{"formula": "W2Re2S7Te", "sg": "#6", "xc": "rVV10", "minimum optical phonon frequency ω_min at the Γ point (imaginary modes negative) [cm-1]": 22.35}
{"formula": "Sn2N2BrI", "sg": "Pmm2", "xc": "PET-OMAD-S+D3(BJ) (machine-learned potential)", "minimum optical phonon frequency ω_min at the Γ point (imaginary modes negative) [cm-1]": 44.85}
{"formula": "C34H28N4", "sg": "#12", "xc": "rVV10", "minimum optical phonon frequency ω_min at the Γ point (imaginary modes negative) [cm-1]": 26.97}
{"formula": "Nb2V2C3", "sg": "#12", "xc": "DFT-HSE06", "minimum optical phonon frequency ω_min at the Γ point (imaginary modes negative) [cm-1]": 192.8}
{"formula": "TaHg3", "sg": "#187", "xc": "DFT-HSE06", "minimum optical phonon frequency ω_min at the Γ point (imaginary modes negative) [cm-1]": 22.30}
{"formula": "Rb2UO4 (rubidium uranate)", "sg": "#139", "xc": "DFT-r2SCAN", "minimum optical phonon frequency ω_min at the Γ point (imaginary modes negative) [cm-1]": 78.35, "⟨ε_∞⟩": 3.616, "long-wavelength index of refraction (isotropic average)": 1.902, "n_e − n_o": -0.236}
{"formula": "CrCo5", "sg": "#38", "xc": "MEAM (force field)", "minimum optical phonon frequency ω_min at the Γ point (imaginary modes negative) [cm-1]": 104.6}
{"formula": "CaAl2P2", "sg": "P63/mmc", "xc": "MACE-MPA-0 (machine-learned potential)", "minimum optical phonon frequency ω_min at the Γ point (imaginary modes negative) [cm-1]": 68.98}
{"formula": "CrCu2ZnN", "sg": "#123", "xc": "DFT-PBEsol", "minimum optical phonon frequency ω_min at the Γ point (imaginary modes negative) [cm-1]": 97.86}
{"formula": "C4H4N6S2", "sg": "#15", "case": "at 2 GPa", "xc": "r2SCAN+D3(BJ)", "minimum optical phonon frequency ω_min at the Γ point (imaginary modes negative) [cm-1]": 58.64}
{"formula": "Fe2Co5Ni2Si", "sg": "P4/mmm", "xc": "PET-OMat-S (machine-learned potential)", "minimum optical phonon frequency ω_min at the Γ point (imaginary modes negative) [cm-1]": 60.24}
{"formula": "BaSrScNbO6", "sg": "R3", "xc": "DFT-PBEsol", "minimum optical phonon frequency ω_min at the Γ point (imaginary modes negative) [cm-1]": -33.84, "⟨ε_∞⟩": 5.124, "long-wavelength index of refraction (isotropic average)": 2.264, "n_e − n_o": -0.009}
{"formula": "Co3Pt2Pd2Ni", "sg": "P-4m2", "xc": "EAM (force field)", "minimum optical phonon frequency ω_min at the Γ point (imaginary modes negative) [cm-1]": 92.41}
{"formula": "Ti3NbAlCo", "sg": "Amm2", "xc": "PET-OMat-S (machine-learned potential)", "minimum optical phonon frequency ω_min at the Γ point (imaginary modes negative) [cm-1]": 70.72}
{"formula": "Mo3Pd5", "sg": "#25", "xc": "PET-OMat-S (machine-learned potential)", "minimum optical phonon frequency ω_min at the Γ point (imaginary modes negative) [cm-1]": 58.99}
{"formula": "MgGaBSe2STe", "sg": "#1", "xc": "PET-MAD-S 1.6 (machine-learned potential)", "minimum optical phonon frequency ω_min at the Γ point (imaginary modes negative) [cm-1]": 70.85}
{"formula": "Fe2Co2Si", "sg": "#166", "xc": "DFT-r2SCAN", "minimum optical phonon frequency ω_min at the Γ point (imaginary modes negative) [cm-1]": 230.3}
{"formula": "ZrV2N", "sg": "#129", "xc": "PET-OMat-S (machine-learned potential)", "minimum optical phonon frequency ω_min at the Γ point (imaginary modes negative) [cm-1]": 104.4}
{"formula": "TiIrRhGa", "sg": "#119", "xc": "PET-MAD-S 1.6 (machine-learned potential)", "minimum optical phonon frequency ω_min at the Γ point (imaginary modes negative) [cm-1]": 115.4}
{"formula": "TaVNi12Ga2", "sg": "#139", "xc": "MACE-MPA-0 (machine-learned potential)", "minimum optical phonon frequency ω_min at the Γ point (imaginary modes negative) [cm-1]": 114.8}
{"formula": "V5W2", "sg": "#139", "xc": "PET-OMat-S (machine-learned potential)", "minimum optical phonon frequency ω_min at the Γ point (imaginary modes negative) [cm-1]": 58.34}
{"formula": "Ti2Au3", "sg": "#63", "xc": "EAM (force field)", "minimum optical phonon frequency ω_min at the Γ point (imaginary modes negative) [cm-1]": 53.59}
{"formula": "CrRu2ZnN", "sg": "#123", "xc": "SevenNet-0 (machine-learned potential)", "minimum optical phonon frequency ω_min at the Γ point (imaginary modes negative) [cm-1]": -174.4}
{"formula": "InAlO3", "sg": "R3c", "case": "-1% biaxial strain in the (0001) plane", "xc": "DFT-r2SCAN", "minimum optical phonon frequency ω_min at the Γ point (imaginary modes negative) [cm-1]": 154.0, "⟨ε_∞⟩": 3.809, "long-wavelength index of refraction (isotropic average)": 1.952, "n_e − n_o": -0.053}